First-principles data

Calculations on the reaction O-GaMe2* + H2O → O-GaMe(OH)* + CH4 (co-reactant's ligand exchange; following O-H* + GaMe3 → O-GaMe2* + CH4; the grafted Ga is bonded to two O of the surface) on amorphous InGaZnO4 with 6.9 OH per nm² (1.16 nm² cell) with transition-state theory on HSE06-D3(BJ)//r²SCAN+rVV10 (remark: r2SCAN+rVV10 missed its lab check on barriers; a lower path may exist; one patch of a glass that a learned potential made; other bonds change too; the barrier may be largely the molecule's release from another site) yield a log₁₀ of the rate of crossing the barrier from the gas, per free site, in s⁻¹, at p = 1 Torr and T = 200 °C of -4.2, a log₁₀ of the rate of crossing the barrier from the gas, per free site, in s⁻¹, at p = 1 Torr and T = 300 °C of -3.2, a log₁₀ of the rate of crossing the barrier from the gas, per free site, in s⁻¹, at p = 1 Torr and T = 400 °C of -2.5, a log10 k (s⁻¹) for barrier crossing from the adsorbed state, 100 °C of -6.1, a log10 k (s⁻¹) for barrier crossing from the adsorbed state, 200 °C of -2.1 and a log10 k (s⁻¹) for barrier crossing from the adsorbed state, 300 °C of 0.4.